First-principles data

MACE-MPA-0 (machine-learned potential) run on Rb3TaS2Se2 in Fmm2 finished: formation energy = -1.21 eV/atom
PET-OMat-S (machine-learned potential) run on tetragonal FeHf6Ni in I4/mmm, tetragonal finished: formation energy = -0.15 eV/atom